Formula & System & Functional & Remark & Electric quadrupole coupling constant C_Q of the O-17 nucleus [MHz] \\
\hline
reduced-density amorphous InGaZnO4 (ρ = 5.53 g cm⁻³) & O atom (bonded to 2 In and 1 Ga at 1.83 to 2.13 Å), defect-free, melt-quenched sample 2 & HSE06 on r²SCAN geometries & such values missed their lab check; a learned potential made the glass & 4.62 \\